compound; symmetry; theory; remark; formation energy [eV/atom]
In2Au3As5; R3m; PBEsol; -; 0.13
TaNi5; Cmmm; vdW-DF-C09; doubtful: it includes the strain energy of another functional's geometry; -0.25